{"compound": "Zr2PbGeS6Se2", "space_group": "Cm", "system": "at 1.5 GPa", "method": "rVV10", "volume per atom [Å^3/atom]": 23.1}
{"compound": "sodium gallium selenide (NaGaSe2)", "space_group": "R-3m, No. 166", "method": "vdW-DF-C09", "remark": "without LO-TO splitting", "highest optical phonon frequency at Γ [cm^-1]": 237}
{"compound": "zinc bromide (ZnBr3)", "space_group": "C2, No. 5", "method": "PET-OMAD-S (machine-learned potential)", "B0 [GPa]": 5}
{"compound": "In3Ga2P2Sb3", "space_group": "R3m, No. 160", "system": "on the lattice of In3Al2P2Sb3", "method": "r²SCAN", "average nearest-neighbor distance [Å]": 2.603, "mean Ga-site bond distance (CN = 4) [Å]": 2.558}